Crystal  Symmetry  Theory  Formation enthalpy [eV atom⁻¹]
tetragonal Ti2MoGa2  #127  PET-OMat-S (machine-learned potential)  -0.34
tetragonal TaNbWRu3  #99  TM  -0.10